Computed values

ωB97M-V/SMD//B3LYP-D4 with no outer waters and a literature proton hydration energy run on aqueous half-reaction [IrCl4(H2O)2] + e⁻ ⇌ [IrCl4(H2O)2]⁻ (remark: this method missed its lab check; the method's mean absolute error on like measurements is 0.49 V) finished: standard electrode potential relative to the standard hydrogen electrode (SHE) = 1.72 V
HSE06 on r²SCAN geometries run on In-Ga-O in the amorphous phase (In:Ga at. ratio 1:5), Ga atom (neighbours O at 1.81, 1.86, 1.86 and 1.90 Å; H at 2.18 Å; nearest metal Ga at 2.93 Å; 2.18 Å from the defect) at interstitial H (charge 0; as H on metal; nearest metals Ga at 2.2 Å, In at 2.8 Å, Ga at 2.8 Å, Ga at 3.0 Å and Ga at 3.1 Å) (remark: a learned potential made the glass; the structure isn't a minimum in HSE06; this method's Ga and In couplings were 30 to 70% too small in two measured radicals; the isotropic part lacks core polarization; this form is never the stable one in HSE06) finished: isotropic average Tr(A)/3 of the ⁶⁹Ga hyperfine tensor = -134 MHz, smallest-magnitude principal value of the ⁶⁹Ga hyperfine tensor = -123 MHz, ⁶⁹Ga HFC tensor principal value of intermediate magnitude = -137 MHz, ⁶⁹Ga hyperfine coupling A_zz (largest-magnitude principal value) = -142 MHz
r²SCAN+rVV10 run on rutile TiO2 with 2 Al for Ti and 1 O vacancy in 8 formula units, lowest arrangement found, (100) film at +2% biaxial strain, space group P1 (remark: not checked against measurements) finished: mean aluminum–ligand distance = 1.885 angstrom, shortest Al–X bond (X = any bonded atom) = 1.791 angstrom, effective coordination number (ECoN) of Al = 5.4, maximum deviation of aluminum from its ideal crystallographic position = 0.30 angstrom, mean titanium–ligand distance = 1.935 angstrom, shortest Ti–X bond (X = any bonded atom) = 1.759 angstrom
r²SCAN+rVV10 run on free-standing (011) slab of monoclinic (P21/c) ZrO2 with 8 cation layers, each face losing 1 O per 38 Å² and gaining 2 Cl for every O lost (remark: not checked against measurements) finished: ⟨d_bond⟩ in cation layer 1 from the surface (both faces averaged) = 2.183 angstrom, ⟨d_bond⟩ in cation layer 2 from the surface (both faces averaged) = 2.135 angstrom, ⟨d_bond⟩ in cation layer 3 from the surface (both faces averaged) = 2.141 angstrom, ⟨d_bond⟩ in cation layer 4 from the surface (both faces averaged) = 2.141 angstrom
HSE06-D3(BJ)//r²SCAN+rVV10 run on dimerized Si(100)-(2×1) surface saturated with one H atom per dimer atom, reaction Si-H* + Ru(C6H6)(chd) → Si-Ru(C6H6)(chd·H)* (Ru(C6H6)(chd) = (benzene)(1,3-cyclohexadiene)ruthenium), 1.18 nm² periodic slab model (remark: not checked against measurements) finished: reaction energy from the separated reactants to the adsorbed products = -0.86 eV
HSE06 on r²SCAN geometries run on amorphous In-Ga-Zn oxide (In:Ga:Zn = 4:2:3), H atom (of a hydroxyl; nearest O at 0.970 and 2.30 Å; its O has Zn at 2.02 Å (which has 4 O), In at 2.29 Å (6 O), Zn at 2.32 Å (5 O)) at interstitial H (charge +1; as a hydroxyl; nearest metals Zn at 2.3 Å, Zn at 2.6 Å, Zn at 2.7 Å, In at 2.8 Å and In at 2.8 Å) (remark: such values missed their lab check, which had only other elements; a learned potential made the glass) finished: C_Q (e²qQ/h) of ²H = 0.293 MHz, electric field gradient asymmetry parameter = 0.08
harmonic transition-state theory on optB88-vdW//rev-vdW-DF2 run on surface reaction CCCC_ads → CCC_ads + C_ads at the Al-terminated (110) surface of Al3Ti (remark: the same calculation in rev-vdW-DF2 missed its lab check on barriers; the surface itself rearranges) finished: lg(k_fwd/s⁻¹) at 200 °C = 7.6, lg(k_fwd/s⁻¹) at 300 °C = 8.6, lg(k_fwd/s⁻¹) at 400 °C = 9.3, log10 of the reverse rate coefficient in s⁻¹ per surface site at 300 °C, for unit coverages of the reacting species = 2.3
r²SCAN run on amorphous indium gallium zinc oxide (In:Ga:Zn = 3:1:1 in atomic ratio) with interstitial hydrogen, realization no. 7 of the 168-atom cell (remark: a learned potential made the glass; not checked against measurements; the RPA puts such levels lower in energy) finished: E_c − E(+1/-1) between the ground-state sites of the two charge states (q = -1: hydride only) = -1.32 eV
DD-PBE0 on HSE06 geometries run on IGZO (InGaZnO4) (P2/m), V_In-H_i, Ga and Zn ordered in rows, charge -1, spin 1/2, on the In site with 6 O at a mean 2.19 Å, about Cs symmetry, nucleus: Ga with 5 O at 1.87 to 2.17 Å, 4.8 Å from the atom with the most spin, mean of 2 alike (remark: the isotropic part lacks core polarization) finished: isotropic hf interaction constant a of ⁶⁹Ga = -3.02 MHz, dipolar hyperfine coupling T(⁶⁹Ga) (A∥ = A_iso + 2T) = 0.21 MHz
rev-vdW-DF2 run on CHNH2* fragmentation step giving NH2* + CH* on an Ru(0001) slab (remark: not checked against measurements) finished: energy of reaction with all species adsorbed separately = -0.76 eV
transition-state theory on ωB97M-V//r²SCAN+rVV10 run on amorphous SiO2 with 4.1 OH per nm², reaction Mo(CO)6 → Mo(CO)5* + CO at a full inhibitor layer of trimethoxy(phenyl)silane (bound by SiPh(OMe)3 + H* → SiC8H11O2* + CH4O; 2.1 per nm²), 1.45 nm² cell, gas at 10 Pa (remark: not checked against measurements; from a constrained structure, not a true saddle; one patch of a glass that a learned potential made; the slab has a lower form; with estimated vibrations) finished: base-10 logarithm of the unimolecular rate constant from the adsorbed state in s⁻¹ at 250 °C = -3.6
PBEsol on rescaled r²SCAN geometries run on Mo3Al (Pm-3n), freestanding 0.68-nm-thick (100)-oriented thin film, 5-layer slab, Al/Mo-terminated on both sides, transport along the lower-conductivity in-plane <100> direction at 300 K (remark: not checked against measurements; functionals differ widely on its moments) finished: Sharvin conductance per width G_Sh/W at a Fermi-level offset of -0.2 eV = 6.64 G₀/nm, Sharvin conductance per width G_Sh/W at a Fermi-level offset of -0.1 eV = 6.34 G₀/nm, Sharvin conductance per width G_Sh/W at a Fermi-level offset of +0.1 eV = 5.79 G₀/nm, Sharvin conductance per width G_Sh/W at a Fermi-level offset of +0.2 eV = 6.21 G₀/nm